First-principles data

Formula, Symmetry, System, Method, Result
BeVMn, Ama2, +1% biaxial strain in the (001) plane, AM05, electronic DOS in a window of about ±0.4 eV centered on the Fermi energy 0.840 states/eV per atom
CrTaC₂, R3̄m, spins ferromagnetic, DFT (PBE), electronic DOS in a window of about ±0.4 eV centered on the Fermi energy 0.520 states/eV per atom; degree of spin polarisation around E_F 33.46 %; largest atomic spin magnetic moment 1.819 μB